Computed values

| Compound | Space group | Case | Functional | ΔEf [eV] |
|---|---|---|---|---|
| ordered W0.5Mo0.5S1.5Se0.5 | No. 8 | neutral vacant selenium site, supercell size: 36 atoms, reference: pure elements | PBE+D3(BJ) | 2.68 |
| ordered In0.5Ga0.5P | No. 156 | neutral indium antisite on the phosphorus site (next to 3 Ga and 1 In), supercell size: 36 atoms, reference: pure elements | PET-OMat-S+D3(BJ) (machine-learned potential) | 2.49 |